Calculated properties

PBEsol predicts that the (110) S4 Sn1 Ti1 surface (Imma) (10.0 Å slab) has a mean distance to the closest neighbouring atom of 2.375 Å, an extent of the slab's atomic coordinates along the surface normal of 8.294 Å and a minimum nearest-neighbour distance of 2.274 Å. r2SCAN gives the (110) surface of CsCl-type LiAg (Pm-3m) (6.7 Å film) a mean distance to the closest neighbouring atom of 2.656 Å, an extent of the slab's atomic coordinates along the surface normal of 4.753 Å and a minimum nearest-neighbour distance of 2.579 Å. PBEsol gives the (001) Co2 Fe3 surface (I4/mmm) (21.1 Å slab) a mean distance to the closest neighbouring atom of 2.413 Å, an extent of the slab's atomic coordinates along the surface normal of 19.56 Å and a minimum nearest-neighbour distance of 2.386 Å. PBE gives the (110) Au1 Pd1 Zn2 surface (Fm-3m) (4.4 Å slab) a mean distance to the closest neighbouring atom of 2.697 Å, an extent of the slab's atomic coordinates along the surface normal of 2.411 Å and a minimum nearest-neighbour distance of 2.680 Å. PBEsol predicts that the (110) Al2 Cu1 Mn1 surface (P4/mmm) (4.0 Å slab) has a mean distance to the closest neighbouring atom of 2.507 Å, an extent of the slab's atomic coordinates along the surface normal of 2.202 Å and a minimum nearest-neighbour distance of 2.487 Å. PBEsol predicts that the (11-20) surface of AlBNAs (R3m) (8.1 Å film) has a mean distance to the closest neighbouring atom of 1.732 Å, an extent of the slab's atomic coordinates along the surface normal of 7.211 Å and a minimum nearest-neighbour distance of 1.417 Å. PBE predicts that the (11-20) Co1 Rh1 surface (P-6m2) (9.3 Å slab) has a mean distance to the closest neighbouring atom of 2.501 Å, an extent of the slab's atomic coordinates along the surface normal of 7.981 Å and a minimum nearest-neighbour distance of 2.414 Å. PBEsol gives the (100) ordered Sn0.5Ge0.5O2 surface (P-421m) (9.2 Å slab) a mean distance to the closest neighbouring atom of 1.898 Å, an extent of the slab's atomic coordinates along the surface normal of 9.024 Å and a minimum nearest-neighbour distance of 1.807 Å. PBE predicts that the (11-20) surface of Ge2SiC (P3m1) (5.4 Å film) has a mean distance to the closest neighbouring atom of 2.083 Å, an extent of the slab's atomic coordinates along the surface normal of 4.592 Å and a minimum nearest-neighbour distance of 1.911 Å. PBE predicts that the (10-10) C14 Laves phase Be2Cr surface (7.3 Å slab) (remark: doubtful) has a mean distance to the closest neighbouring atom of 2.157 Å, an extent of the slab's atomic coordinates along the surface normal of 6.140 Å and a minimum nearest-neighbour distance of 2.011 Å. PBE+D3(BJ) predicts that a 2D sheet of Bi1 Sb1 Se1 Te2 (C2/m) (number of layers: 1) has a mean distance to the closest neighbouring atom of 2.982 Å, a vertical height h between the lowest and highest atoms of 7.188 Å, a cell parameter a of 4.217 Å and a b lattice parameter of 7.316 Å. PBE+D3(BJ) predicts that a 2D sheet of ordered Sb2S1.5Se1.5 (P2/m) (3L) has a mean distance to the closest neighbouring atom of 2.724 Å, a vertical height h between the lowest and highest atoms of 26.05 Å and a mean interlayer spacing ⟨d⟩ of 9.538 Å. PBE gives the (11-20) Ag1 Au3 In1 surface (P3m1) (4.6 Å slab) a mean distance to the closest neighbouring atom of 2.814 Å, an extent of the slab's atomic coordinates along the surface normal of 2.817 Å and a minimum nearest-neighbour distance of 2.803 Å. PBEsol gives the (11-20) Al4 Ni1 Ru1 surface (R-3m) (4.0 Å slab) a mean distance to the closest neighbouring atom of 2.385 Å, an extent of the slab's atomic coordinates along the surface normal of 2.202 Å and a minimum nearest-neighbour distance of 2.367 Å. PBEsol predicts that the (100) surface of α-TiO (C2/m) (12.3 Å film) has a mean distance to the closest neighbouring atom of 2.021 Å, an extent of the slab's atomic coordinates along the surface normal of 10.43 Å and a minimum nearest-neighbour distance of 1.952 Å. PBE predicts that the (001) Pd1 Si1 surface (P213) (9.8 Å slab) has a mean distance to the closest neighbouring atom of 2.496 Å, an extent of the slab's atomic coordinates along the surface normal of 8.086 Å and a minimum nearest-neighbour distance of 2.423 Å. PBE predicts that the (11-20) surface of K4ZnP2 (R-3m) (5.7 Å film) has a mean distance to the closest neighbouring atom of 2.772 Å, an extent of the slab's atomic coordinates along the surface normal of 3.413 Å and a minimum nearest-neighbour distance of 2.220 Å. PBEsol predicts that the (010) O4 Ru1 V1 surface (P21/c) (9.5 Å slab) has a mean distance to the closest neighbouring atom of 1.853 Å, an extent of the slab's atomic coordinates along the surface normal of 8.693 Å and a minimum nearest-neighbour distance of 1.703 Å. PBE+D3(BJ) gives a 2D sheet of Bi1 Sb1 Se2 Te1 (R3m) (3L) a mean distance to the closest neighbouring atom of 2.904 Å, a vertical height h between the lowest and highest atoms of 26.50 Å and a mean interlayer spacing ⟨d⟩ of 9.639 Å. PBE gives the (10-10) hcp Ni surface (P63/mmc) (17.2 Å slab) a mean distance to the closest neighbouring atom of 2.460 Å, an extent of the slab's atomic coordinates along the surface normal of 15.55 Å and a minimum nearest-neighbour distance of 2.409 Å. PBE predicts that the (010) Hf1 N1 Ti1 surface (Cmmm) (7.5 Å slab) has a mean distance to the closest neighbouring atom of 2.128 Å, an extent of the slab's atomic coordinates along the surface normal of 6.557 Å and a minimum nearest-neighbour distance of 2.093 Å. PBE gives the (010) Ge2 N2 O1 surface (Cmc21) (11.7 Å slab) a mean distance to the closest neighbouring atom of 1.790 Å, an extent of the slab's atomic coordinates along the surface normal of 10.33 Å and a minimum nearest-neighbour distance of 1.731 Å. PBEsol predicts that the (010) B1 C1 Cu1 Ru1 surface (Amm2) (7.0 Å slab) has a mean distance to the closest neighbouring atom of 1.843 Å, an extent of the slab's atomic coordinates along the surface normal of 5.421 Å and a minimum nearest-neighbour distance of 1.494 Å. r2SCAN gives the (010) ordered WSi1.5Ge0.5 surface (Amm2) (4.6 Å slab) a mean distance to the closest neighbouring atom of 2.536 Å, an extent of the slab's atomic coordinates along the surface normal of 3.081 Å and a minimum nearest-neighbour distance of 2.482 Å.